Computed values

Crystal & Space group & Theory & Result \\
\hline
ScIr2Si & No. 63 & DFT (r2SCAN) & Fermi-level DOS including spin-orbit effects 0.62 per eV per atom; E_coh with spin-orbit coupling 6.28 eV atom⁻¹ \\
SrBi & No. 12 & r²SCAN+rVV10 & Fermi-level DOS including spin-orbit effects 0.21 per eV per atom \\
Hf4InC2Se & P-6m2 & DFT (r2SCAN) & Fermi-level DOS including spin-orbit effects 0.16 per eV per atom \\
HfNb8B12 & Immm & DFT (r2SCAN) & Fermi-level DOS including spin-orbit effects 0.24 per eV per atom; E_coh with spin-orbit coupling 7.11 eV atom⁻¹ \\
CaLa2Rh4Sb3 & No. 115 & DFT (r2SCAN) & Fermi-level DOS including spin-orbit effects 0.52 per eV per atom \\
CaSn2Se4 & No. 63 & r²SCAN+rVV10 & Fermi-level DOS including spin-orbit effects 0.25 per eV per atom \\
La8PtSe4S3 & No. 166 & r²SCAN+rVV10 & Fermi-level DOS including spin-orbit effects 0.46 per eV per atom \\
NbCo4Pt & No. 216 & DFT (r2SCAN) & Fermi-level DOS including spin-orbit effects 0.98 per eV per atom; E_coh with spin-orbit coupling 5.21 eV atom⁻¹ \\
Y3Pt2Al3 & No. 62 & DFT (r2SCAN) & Fermi-level DOS including spin-orbit effects 0.73 per eV per atom; E_coh with spin-orbit coupling 5.15 eV atom⁻¹ \\
Hf4CoGe & No. 124 & DFT (r2SCAN) & Fermi-level DOS including spin-orbit effects 1.11 per eV per atom \\
WMo & Cmmm & DFT (r2SCAN) & Fermi-level DOS including spin-orbit effects 0.45 per eV per atom \\
SrMg3Pt2 & No. 12 & DFT (r2SCAN) & Fermi-level DOS including spin-orbit effects 0.34 per eV per atom \\
Tl3MnSn2Te6 & C2/m & r²SCAN+rVV10 & Fermi-level DOS including spin-orbit effects 0.50 per eV per atom \\
LaAuInGa & F-43m & DFT (r2SCAN) & Fermi-level DOS including spin-orbit effects 0.34 per eV per atom \\
Hf2MoCo & No. 225 & DFT (r2SCAN) & Fermi-level DOS including spin-orbit effects 0.71 per eV per atom \\
FePd2Te2 & No. 72 & DFT (r2SCAN) & Fermi-level DOS including spin-orbit effects 0.44 per eV per atom \\
Ca2Au3In4 & Pnma & DFT (r2SCAN) & Fermi-level DOS including spin-orbit effects 0.40 per eV per atom \\
CuInCr4Te8 & No. 216 & r²SCAN+rVV10 & Fermi-level DOS including spin-orbit effects 0.10 per eV per atom \\
LaNi2SbP & P4/nmm & DFT (r2SCAN) & Fermi-level DOS including spin-orbit effects 0.40 per eV per atom \\
Ca6Ag5Bi & Immm & DFT (r2SCAN) & Fermi-level DOS including spin-orbit effects 0.48 per eV per atom \\
Sc5Ni2Sn & No. 140 & DFT (r2SCAN) & Fermi-level DOS including spin-orbit effects 1.04 per eV per atom \\
Fe4Rh5Au & No. 123 & DFT (r2SCAN) & Fermi-level DOS including spin-orbit effects 0.48 per eV per atom \\
Ac3Bi2Te & No. 71 & r²SCAN+rVV10 & Fermi-level DOS including spin-orbit effects 0.34 per eV per atom \\
Sr3CaPt2 & No. 12 & DFT (r2SCAN) & Fermi-level DOS including spin-orbit effects 0.32 per eV per atom \\
Sc11Mg9Pt4 & Cmmm & DFT (r2SCAN) & Fermi-level DOS including spin-orbit effects 0.86 per eV per atom; E_coh with spin-orbit coupling 3.86 eV atom⁻¹ \\
HfFe2Si2 & I4/mmm & DFT (r2SCAN) & Fermi-level DOS including spin-orbit effects 0.26 per eV per atom; E_coh with spin-orbit coupling 5.40 eV atom⁻¹ \\
B2 OsAl & - & DFT (r2SCAN) & Fermi-level DOS including spin-orbit effects 0.60 per eV per atom; E_coh with spin-orbit coupling 6.12 eV atom⁻¹ \\
Zr4GeSb7 & No. 6 & DFT (r2SCAN) & Fermi-level DOS including spin-orbit effects 0.26 per eV per atom \\
CoIr3 & No. 123 & DFT (r2SCAN) & Fermi-level DOS including spin-orbit effects 0.86 per eV per atom; E_coh with spin-orbit coupling 5.93 eV atom⁻¹ \\
Sr2Pt3GaSn4 & No. 115 & DFT (r2SCAN) & Fermi-level DOS including spin-orbit effects 0.39 per eV per atom \\
Sr2PdPt3Bi4 & P-4m2 & r²SCAN+rVV10 & Fermi-level DOS including spin-orbit effects 0.51 per eV per atom \\
ScPd6Pt & P4/mmm & DFT (r2SCAN) & Fermi-level DOS including spin-orbit effects 0.95 per eV per atom \\